MEAM (force field) run on Mn3Co (Fm-3m) (remark: without LO-TO splitting) finished: highest-frequency Γ mode without LO–TO splitting = 206 cm-1
DFT-PBEsol run on CrV4 (#166) (remark: without LO-TO splitting) finished: highest-frequency Γ mode without LO–TO splitting = 280 cm-1
PET-OMAD-S (machine-learned potential) run on Ag3Au2 (#43) (remark: without LO-TO splitting) finished: highest-frequency Γ mode without LO–TO splitting = 171 cm-1
DFT-PBEsol run on Cd4S3Te (#8) (remark: without LO-TO splitting) finished: highest-frequency Γ mode without LO–TO splitting = 278 cm-1
DFT-PBEsol run on HfZrTa2Si2 (I4mm) (remark: without LO-TO splitting) finished: highest-frequency Γ mode without LO–TO splitting = 364 cm-1
SevenNet-l3i5 (machine-learned potential) run on Co2NiRh (#139) (remark: without LO-TO splitting) finished: highest-frequency Γ mode without LO–TO splitting = 280 cm-1
MACE-MPA-0 (machine-learned potential) run on CuPt2Sc4Zn (#166) (remark: without LO-TO splitting) finished: highest-frequency Γ mode without LO–TO splitting = 193 cm-1
DFT-PBEsol run on Mg3Zr4 (#176) (remark: without LO-TO splitting) finished: highest-frequency Γ mode without LO–TO splitting = 274 cm-1
DFT-PBEsol run on CoCuTi6 (#139) (remark: without LO-TO splitting) finished: highest-frequency Γ mode without LO–TO splitting = 293 cm-1
DFT-PBEsol run on CHf2Se MAX phase (remark: without LO-TO splitting) finished: highest-frequency Γ mode without LO–TO splitting = 594 cm-1
PET-OMAD-S (machine-learned potential) run on KBaSb (P63/mmc) (remark: without LO-TO splitting) finished: highest-frequency Γ mode without LO–TO splitting = 131 cm-1
MACE-MPA-0 (machine-learned potential) run on CoV8 (#139) (remark: without LO-TO splitting) finished: highest-frequency Γ mode without LO–TO splitting = 249 cm-1
DFT-PBEsol run on Mo8NbTa2 (#12) (remark: without LO-TO splitting) finished: highest-frequency Γ mode without LO–TO splitting = 263 cm-1
PET-OMat-S (machine-learned potential) run on FeZn4Zr5 (#123) (remark: without LO-TO splitting) finished: highest-frequency Γ mode without LO–TO splitting = 212 cm-1
rVV10 run on Mo3S5Te (#8) (remark: without LO-TO splitting) finished: highest-frequency Γ mode without LO–TO splitting = 422 cm-1
PET-MAD-S 1.6 (machine-learned potential) run on AsIRa2 (#166) (remark: without LO-TO splitting) finished: highest-frequency Γ mode without LO–TO splitting = 133 cm-1